First-principles data

When a Zn atom (neighbours O at 1.97, 2.01, 2.05 and 2.06 Å; nearest metal Zn at 2.79 Å; 4.61 Å from the defect) at an O vacancy (charge +1; the missing O was bonded to 1 Ga and 3 Zn; nearest metals Ga at 1.9 Å, Zn at 2.1 Å, Zn at 2.8 Å, Zn at 3.1 Å and Ga at 3.3 Å) in a-InGaZnO4 model prepared by cooling at 3 K/ps is calculated with r²SCAN (remark: not checked against measurements; a learned potential made the glass; it may ionize in a larger cell; the isotropic part lacks core polarization; this form is never the stable one in HSE06), the ⁶⁷Zn Fermi contact coupling constant is 15.5 MHz, the ⁶⁷Zn hyperfine principal value (smallest in magnitude) is 14.7 MHz, the principal ⁶⁷Zn HFCC (middle in magnitude) is 15.1 MHz and the ⁶⁷Zn hyperfine tensor eigenvalue of greatest magnitude is 16.6 MHz.